OsRh₃₆Sn₂₃ in #146; r2SCAN; calculated density 10.34 g cm⁻³; E_compound − E_competing phases 108 meV/atom; E_coh 4.95 eV per atom; electronic density of states at the Fermi level N(E_F) 0.33 per eV per atom
BeCdSn₂As₄ in #82; r²SCAN+rVV10; calculated density 5.51 g cm⁻³; E_compound − E_competing phases 22 meV/atom; E_coh 3.25 eV per atom
Pd₈Cu₂In in #12; r2SCAN; calculated density 11.20 g cm⁻³; E_compound − E_competing phases 12 meV/atom; E_coh 4.13 eV per atom; electronic density of states at the Fermi level N(E_F) 0.68 per eV per atom
MgZr₆N in #2; r2SCAN; calculated density 5.82 g cm⁻³; E_compound − E_competing phases 98 meV/atom; E_coh 5.51 eV per atom; electronic density of states at the Fermi level N(E_F) 0.77 per eV per atom